Calculated properties

Task: estimate the r2SCAN+rVV10 result for a full inhibitor layer of (dimethylamino)dimethyl(octyl)silane (bound by SiMe2(nOct)(NMe2) → SiC11H26N* + CH3*) on clean W(110) (1.48 nm² cell, 1.3 molecules per nm²) (remark: this form may be reached only by further steps).
Answer: mean Si–W bond distance between adsorbate and surface 2.74 angstrom, mean N–W bond distance between adsorbate and surface 2.27 angstrom, mean Q_Bader of a molecule's largest adsorbed fragment -0.45 e and change in the surface-normal dipole moment per cell compared with the uninhibited surface, positive if its positive end is on the vacuum side 1.45 e Å